Computed values

formula  symmetry  method  result
Ca2PdPt3Sn4  P-4m2  DFT (r2SCAN)  average Bader volume of Ca 15.0 Å^3; average Bader volume of Pd 22.5 Å^3; average Bader volume of Pt 28.2 Å^3; average Bader volume of Sn 21.5 Å^3
CaNiSi4O10  P2  r2SCAN+U  average Bader volume of Ca 12.0 Å^3; average Bader volume of Ni 13.2 Å^3; average Bader volume of Si 2.7 Å^3; average Bader volume of O 16.7 Å^3
NiHg  Pm-3m  DFT (r2SCAN)  average Bader volume of Ni 11.8 Å^3; average Bader volume of Hg 18.3 Å^3
Ba3GeI2  Fddd  r2SCAN+rVV10  average Bader volume of Ba 31.9 Å^3; average Bader volume of Ge 53.3 Å^3; average Bader volume of I 55.6 Å^3
Ba2NiRh2  Immm  DFT (r2SCAN)  average Bader volume of Ba 25.8 Å^3; average Bader volume of Ni 19.0 Å^3; average Bader volume of Rh 23.4 Å^3
Cs2Pb2S3  P21/c  r2SCAN+rVV10  average Bader volume of Cs 39.0 Å^3; average Bader volume of Pb 32.3 Å^3; average Bader volume of S 34.5 Å^3
BaAgAuSb2  I-4m2  r2SCAN+rVV10  average Bader volume of Ba 27.8 Å^3; average Bader volume of Ag 22.1 Å^3; average Bader volume of Au 26.7 Å^3; average Bader volume of Sb 29.1 Å^3
La7Zn3  C2/m  DFT (r2SCAN)  average Bader volume of La 30.1 Å^3; average Bader volume of Zn 31.1 Å^3
KCu2TcCl8  P-1  r2SCAN+U+rVV10  average Bader volume of K 22.0 Å^3; average Bader volume of Cu 13.3 Å^3; average Bader volume of Tc 12.4 Å^3; average Bader volume of Cl 28.6 Å^3
Hg3Bi4Sb2  P-1  r2SCAN+rVV10  average Bader volume of Hg 29.0 Å^3; average Bader volume of Bi 31.8 Å^3; average Bader volume of Sb 30.9 Å^3
CaCoGa3  Pnma  DFT (r2SCAN)  average Bader volume of Ca 14.2 Å^3; average Bader volume of Co 15.1 Å^3; average Bader volume of Ga 19.6 Å^3
AgSb3S6  P21/m  DFT (r2SCAN)  average Bader volume of Ag 18.3 Å^3; average Bader volume of Sb 20.4 Å^3; average Bader volume of S 26.5 Å^3